According to HSE06 on r2SCAN geometries, a Zn atom (bonded to 4 O and 1 H; to 4 O without the defect; 1.97 Å from the defect) at an O vacancy holding two H (charge 0; as two H on metals; the missing O was bonded to 1 In, 1 Ga and 2 Zn; nearest metals In at 2.1 Å, Zn at 2.1 Å, Zn at 2.1 Å, Ga at 2.5 Å and Zn at 3.4 Å) in amorphous multicomponent oxide with In, Ga and Zn cations in a mole ratio of 1:1:2 (remark: such values missed their lab check; a learned potential made the glass) has a quadrupole coupling C_Q of ⁶⁷Zn of -7.3 MHz. According to HSE06 on r2SCAN geometries, a Zn atom (bonded to 3 O and 1 H; to 4 O without the defect; 1.69 Å from the defect) at an O vacancy with one H 2.2 Å away (charge -1; as H on metal; the missing O was bonded to 2 In and 1 Zn; the metals nearest to the vacant site are In at 1.6 Å, Zn at 1.7 Å, In at 2.4 Å, Ga at 3.3 Å and In at 3.5 Å) in amorphous multicomponent oxide with In, Ga and Zn cations in a mole ratio of 3:1:1 (remark: such values missed their lab check; a learned potential made the glass; it may ionize in a larger cell; metals trap two of the electrons, and in HSE06 such forms are almost never as stable as charge +1; the sign means little, as η is near 1) has a quadrupole coupling C_Q of ⁶⁷Zn of -9.6 MHz. According to DFT (r2SCAN), a Zn atom (neighbours O at 1.95, 1.98 and 1.99 Å; H at 1.61 Å; nearest metal Zn at 2.82 Å; 1.61 Å from the defect) at interstitial H (charge -1; as H on metal; nearest metals Zn at 1.6 Å, Zn at 1.7 Å, Zn at 2.4 Å, Zn at 2.5 Å and In at 3.1 Å) in amorphous In-Zn-O with In:Zn = 1:5 (remark: such values missed their lab check; a learned potential made the glass; usually not the lowest form at this charge) has a quadrupole coupling C_Q of ⁶⁷Zn of -8.5 MHz and a field-gradient asymmetry η of 0.43. At the HSE06 on r2SCAN geometries level, a Zn atom (bonded to 4 O; 2.10 Å from the defect) at an O vacancy (charge +2; the missing O was bonded to 2 In and 1 Zn; nearest metals Zn at 2.1 Å, In at 2.4 Å, In at 2.8 Å, Zn at 3.1 Å and Zn at 3.1 Å) in amorphous multicomponent oxide with In, Ga and Zn cations in a mole ratio of 2:1:3 (remark: such values missed their lab check; a learned potential made the glass; includes a lasting rearrangement of the glass) shows a quadrupole coupling C_Q of ⁶⁷Zn of -14.5 MHz. According to r2SCAN with semicore states, a Zn atom (bonded to 4 O at 1.91 to 2.01 Å) in amorphous multicomponent oxide with In, Ga and Zn cations in a mole ratio of 1:3:6 (defect-free, quenched sample 7) (remark: such values missed their lab check; a learned potential made the glass) has a quadrupole coupling C_Q of ⁶⁷Zn of -16.7 MHz. At the DFT (r2SCAN) level, a Zn atom (bonded to 4 O; 3.20 Å from the defect) at an O vacancy with one H 3.9 Å away (charge -1; as H on metal; the missing O was bonded to 1 In and 3 Zn; the metals nearest to the vacant site are In at 1.7 Å, Zn at 1.8 Å, In at 2.4 Å, In at 2.5 Å and Zn at 3.2 Å) in amorphous In-Zn-O with In:Zn = 1:2 (remark: such values missed their lab check; a learned potential made the glass; it may ionize in a larger cell; metals trap two of the electrons, and in HSE06 such forms are almost never as stable as charge +1; includes a lasting rearrangement of the glass) shows a quadrupole coupling C_Q of ⁶⁷Zn of -20.6 MHz and a field-gradient asymmetry η of 0.66. At the HSE06 on r2SCAN geometries level, a Zn atom (bonded to 4 O; 3.00 Å from the defect) at an O vacancy (charge +2; the missing O was bonded to 1 Ga and 2 Zn; nearest metals Ga at 1.9 Å, Zn at 2.6 Å, Zn at 3.0 Å, Ga at 3.0 Å and Zn at 3.6 Å) in amorphous Ga-Zn-O with Ga:Zn = 1:2 (remark: such values missed their lab check; a learned potential made the glass) shows a quadrupole coupling C_Q of ⁶⁷Zn of 25.4 MHz. At the LAK on r2SCAN geometries level, a Zn atom (bonded to 4 O; 3.33 Å from the defect) at interstitial H (charge -1; as a hydroxyl; nearest metals Zn at 2.4 Å, Ga at 2.4 Å, Zn at 2.4 Å, Zn at 2.6 Å and Ga at 3.2 Å) in amorphous Ga-Zn-O with Ga:Zn = 1:1 (remark: such values missed their lab check; a learned potential made the glass; metals trap two of the electrons; includes a lasting rearrangement of the glass; the sign means little, as η is near 1) shows a quadrupole coupling C_Q of ⁶⁷Zn of -22.9 MHz. At the LAK on r2SCAN geometries level, a Zn atom (bonded to 4 O; 3.35 Å from the defect) at interstitial H (charge +1; as a hydroxyl; nearest metals In at 2.5 Å, In at 2.5 Å, In at 2.7 Å, Zn at 3.0 Å and In at 3.3 Å) in amorphous multicomponent oxide with In, Ga and Zn cations in a mole ratio of 2:1:2 (remark: such values missed their lab check; a learned potential made the glass) shows a quadrupole coupling C_Q of ⁶⁷Zn of 18.0 MHz. At the LAK on r2SCAN geometries level, a Zn atom (bonded to 4 O at 1.95 to 2.09 Å) in amorphous In-Zn-O with In:Zn = 1:1 (defect-free, quenched sample 6) (remark: such values missed their lab check; a learned potential made the glass; the sign means little, as η is near 1) shows a quadrupole coupling C_Q of ⁶⁷Zn of 22.1 MHz. According to LAK on r2SCAN geometries, a Zn atom (bonded to 4 O at 1.90 to 2.02 Å) in amorphous Ga-Zn-O with Ga:Zn = 2:1 (defect-free, quenched sample 4) (remark: such values missed their lab check; a learned potential made the glass) has a quadrupole coupling C_Q of ⁶⁷Zn of 12.3 MHz. At the LAK on r2SCAN geometries level, a Zn atom (bonded to 3 O; to 4 O without the defect; 1.87 Å from the defect) at an O vacancy (charge 0; the missing O was bonded to 2 In and 2 Zn; nearest metals In at 1.6 Å, Zn at 1.9 Å, In at 2.2 Å, Zn at 2.7 Å and In at 3.8 Å) in amorphous In-Zn-O with In:Zn = 5:1 (remark: such values missed their lab check; a learned potential made the glass; it may ionize in a larger cell) shows a quadrupole coupling C_Q of ⁶⁷Zn of 15.4 MHz. At the LAK on r2SCAN geometries level, a Zn atom (bonded to 4 O at 1.94 to 2.02 Å) in amorphous In-Ga-Zn oxide (In:Ga:Zn = 3:2:1) (defect-free, quenched sample 7) (remark: such values missed their lab check; a learned potential made the glass) shows a quadrupole coupling C_Q of ⁶⁷Zn of 13.6 MHz. At the DFT (r2SCAN) level, a Zn atom (with a share of the trapped electrons; neighbours O at 1.97, 2.07 and 2.14 Å; nearest metal In at 2.60 Å; 1.72 Å from the defect) at an O vacancy (charge 0; the missing O was bonded to 1 In and 2 Zn; nearest metals Zn at 1.7 Å, In at 1.8 Å, Zn at 2.4 Å, In at 3.5 Å and In at 3.5 Å) in amorphous In-Zn oxide (In:Zn = 2:1) (remark: such values missed their lab check; a learned potential made the glass; includes a lasting rearrangement of the glass) shows a quadrupole coupling C_Q of ⁶⁷Zn of 22.6 MHz and a field-gradient asymmetry η of 0.69. At the r2SCAN with semicore states level, a Zn atom (bonded to 3 O at 1.88 to 1.90 Å) in amorphous Ga-Zn-O with Ga:Zn = 1:5 (defect-free, quenched sample 4) (remark: such values missed their lab check; a learned potential made the glass) shows a quadrupole coupling C_Q of ⁶⁷Zn of 59.1 MHz. At the DFT (r2SCAN) level, a Zn atom (bonded to 4 O; 3.08 Å from the defect) at interstitial H (charge +1; as a hydroxyl; nearest metals Zn at 2.3 Å, Zn at 2.5 Å, In at 2.8 Å, In at 2.8 Å and In at 3.0 Å) in amorphous In-Zn oxide (In:Zn = 1:3) (remark: such values missed their lab check; a learned potential made the glass; includes a lasting rearrangement of the glass; the sign means little, as η is near 1) shows a quadrupole coupling C_Q of ⁶⁷Zn of 34.8 MHz and a field-gradient asymmetry η of 0.95. At the HSE06 on r2SCAN geometries level, a Zn atom (bonded to 5 O; 2.47 Å from the defect) at interstitial H (charge +1; as a hydroxyl; nearest metals Zn at 2.5 Å, Zn at 2.5 Å, Zn at 2.5 Å, Zn at 2.6 Å and Zn at 2.8 Å) in amorphous multicomponent oxide with In, Ga and Zn cations in a mole ratio of 5:1:6 (remark: such values missed their lab check; a learned potential made the glass; includes a lasting rearrangement of the glass) shows a quadrupole coupling C_Q of ⁶⁷Zn of 17.3 MHz. According to LAK on r2SCAN geometries, a Zn atom (with a share of the trapped electrons; neighbours O at 1.86, 2.00 and 2.21 Å; nearest metal In at 2.60 Å; 1.64 Å from the defect) at an O vacancy with one H 3.7 Å away (charge -1; as H on metal; the missing O was bonded to 1 In, 1 Ga and 2 Zn; the metals nearest to the vacant site are Zn at 1.6 Å, In at 2.0 Å, In at 2.2 Å, Zn at 2.3 Å and Ga at 3.0 Å) in amorphous In-Ga-Zn oxide (In:Ga:Zn = 4:2:3) (remark: such values missed their lab check; a learned potential made the glass; it may ionize in a larger cell; metals trap two of the electrons, and in HSE06 such forms are almost never as stable as charge +1; the sign means little, as η is near 1) has a quadrupole coupling C_Q of ⁶⁷Zn of -26.5 MHz and a field-gradient asymmetry η of 0.94. At the DFT (r2SCAN) level, a Zn atom (bonded to 5 O; 3.71 Å from the defect) at interstitial H (charge +1; as a hydroxyl; nearest metals Zn at 2.4 Å, Zn at 2.5 Å, Zn at 2.5 Å, In at 2.6 Å and In at 2.7 Å) in amorphous multicomponent oxide with In, Ga and Zn cations in a mole ratio of 5:1:3 (remark: such values missed their lab check; a learned potential made the glass; the structure isn't a minimum in HSE06; includes a lasting rearrangement of the glass) shows a quadrupole coupling C_Q of ⁶⁷Zn of 17.3 MHz and a field-gradient asymmetry η of 0.88.